{"compound": "wurtzite InN", "space_group": "P63mc", "method": "BLYP", "a [Å]": 3.625, "c-axis lattice parameter [Å]": 5.877, "experimental value": "a = 3.548 Å (wurtzite, 298 K)"}